{"formula": "monoclinic Fe2Cu2Ge4O13", "sg": "P21/m, no. 11", "xc": "HSE06", "calculated band gap [eV]": 3.74}
{"formula": "triclinic CuKP3O9", "sg": "P1, no. 1", "xc": "HSE06", "calculated band gap [eV]": 4.31}
{"formula": "rhombohedral Mg2P2Se6", "sg": "R-3, no. 148", "xc": "r2SCAN+rVV10", "calculated band gap [eV]": 2.44}
{"formula": "rhombohedral Mn2SeBr2", "sg": "R-3m, no. 166", "xc": "HSE06", "calculated band gap [eV]": 3.34}
{"formula": "Sr3Mn2O6", "sg": "R-3c", "xc": "HSE06", "calculated band gap [eV]": 2.97}
{"formula": "tetragonal SnHg2Se4", "sg": "I-42m, no. 121", "xc": "HSE06", "calculated band gap [eV]": 1.08}
{"formula": "triclinic SrPF7", "sg": "P-1, no. 2", "xc": "GW (G0W0@r2SCAN)", "calculated band gap [eV]": 11.96}
{"formula": "Pb4ScSb3O13", "sg": "R3m", "xc": "HSE06", "calculated band gap [eV]": 2.44}
{"formula": "LaNiO2(O2)", "sg": "P-1", "xc": "GW (G0W0@r2SCAN)", "calculated band gap [eV]": 1.86}
{"formula": "rhombohedral NpMg3Rb2F12", "sg": "R-3m, no. 166", "xc": "HSE06", "calculated band gap [eV]": 3.97}
{"formula": "KAl(SeO4)2", "sg": "P-3", "xc": "HSE06", "calculated band gap [eV]": 5.85}
{"formula": "rhombohedral SrRa2PoO6", "sg": "R-3, no. 148", "xc": "HSE06", "calculated band gap [eV]": 3.34}
{"formula": "C20H12F6O4", "sg": "P-1", "xc": "HSE06", "calculated band gap [eV]": 3.09}
{"formula": "trigonal Al2Rb2Sb2O7", "sg": "P-3m1, no. 164", "xc": "HSE06", "calculated band gap [eV]": 4.64}
{"formula": "MAB phase Mo2AlB2", "sg": "Cmmm", "xc": "r2SCAN", "calculated band gap [eV]": 0.00}
{"formula": "monoclinic NpLi2NaO4", "sg": "Cm, no. 8", "xc": "r2SCAN", "calculated band gap [eV]": 1.05}
{"formula": "panichiite (N2H8SnCl6)", "xc": "HSE06", "calculated band gap [eV]": 3.64}
{"formula": "triclinic AuZnAg2F6", "sg": "P-1, no. 2", "xc": "r2SCAN", "calculated band gap [eV]": 0.87}
{"formula": "monoclinic CrBiSe2", "sg": "P21/m, no. 11", "xc": "HSE06", "calculated band gap [eV]": 0.00}
{"formula": "monoclinic Ti3NS3", "sg": "P21/m, no. 11", "xc": "r2SCAN", "calculated band gap [eV]": 0.00}
{"formula": "C2H3Cl3GaN", "sg": "Pnma", "xc": "r2SCAN+rVV10", "calculated band gap [eV]": 5.55}
{"formula": "trigonal Rb2PuP2O8", "sg": "P-3, no. 147", "xc": "HSE06", "calculated band gap [eV]": 3.29}
{"formula": "Sr2P3", "sg": "Pnna", "xc": "HSE06", "calculated band gap [eV]": 0.00}
{"formula": "tetragonal RaHCl", "sg": "P4/nmm, no. 129", "xc": "HSE06", "calculated band gap [eV]": 4.62}